HISS predicts that MgHfZnGa in Pmmm has a theoretical energy gap of 0.00 eV.
PET-MAD-S 1.6 (machine-learned potential) predicts that CdHgZn6S8 in P3m1 has a compression modulus of 69 GPa.
MACE-MPA-0 (machine-learned potential) predicts that Nb4VC2N3 in P-6m2 (remark: without LO-TO splitting) has a top zone-centre optical mode of 598 cm^-1.
DFT (PBEsol) gives MnFeIn2 in Fm-3m a wavenumber of the lowest-lying optical phonon at the Brillouin zone centre (negative if imaginary) of 123.4 cm^-1.
TM predicts that ordered Hg0.5Mg0.5S0.75Se0.25 in Pmm2 has a reciprocal of the direction-averaged inverse hole effective mass of 0.373 m0.
DFT-LDA gives TiPtAu in I4mm a density of states within about 0.2 eV of the Fermi energy of 0.481 states/eV per atom and an average electron speed at the Fermi level of 3.934 10⁵ m/s.
hybrid DFT (HSE06) predicts that w-indium(III) nitride has a theoretical energy gap of 0.70 eV. When it is measured, the band gap is 0.7 eV (approximate).
HISS gives MgScMoO4 in Imma a theoretical energy gap of 0.00 eV.
DFT (PBEsol) predicts that Tl2PtBr5Cl in I4mm has a volume of 28.4 A^3/atom.
DFT (r2SCAN) gives Nb8Ag in I4/mmm (+1% biaxial (001) strain at constant perpendicular cell length) an average nearest-neighbor distance of 2.845 Å, a shortest center-to-vertex distance in the Ag coordination polyhedron of 2.919 Å and a longest Ag–neighbour distance in the first coordination sphere of 3.392 Å.
PET-MAD-S 1.6 (machine-learned potential) predicts that Ca3SeTe2 in Immm has a GH of 28.41 GPa, a VRH Young's modulus of 69.76 GPa, an isotropic Poisson ratio (VRH) of 0.228, a polycrystalline longitudinal sound velocity of 4.413 km/s, a polycrystalline shear wave velocity of 2.620 km/s and a Debye temperature (elastic) of 276.8 K.
DFT (r2SCAN) gives NiRh2 in Immm a volume of 12.7 A^3/atom.
HISS predicts that Fr2SnCl4 in I4/mmm has a theoretical energy gap of 2.35 eV.
r2SCAN+rVV10+SOC gives C3BrN in P21/m (fixed C3ClN cell) (remark: doubtful: it relaxed to a cell whose proportions differ from the given one's by over 8%) a theoretical Eg^dir of 3.609 eV.
PBEsol+D3 gives Cu2In in I4/mmm (remark: doubtful: it includes the strain energy of another functional's geometry) a ΔEf of 0.00 eV atom⁻¹. Measurements on Cu2In (η, P63/mmc) find a formation enthalpy of -24 kJ/mol.
DFT-LDA predicts that HfPd5 in Cmmm has a density of states within about 0.2 eV of the Fermi energy of 0.444 states/eV per atom.